Simulation summary

DFT-r2SCAN gives the (010) surface of Hf3AlC (Cmcm) a γ_surf of 2.09 J m-2.
DFT-r2SCAN predicts that the (201) surface of Ca3Hg2 (P4/mbm) has a γ_surf of 0.64 J m-2.